Calculated properties

Compound	Symmetry	System	Functional	Calculated band gap [eV]
Ra2MgF6 (100) surface	I4/mmm	6.1 Å film	HSE12	7.8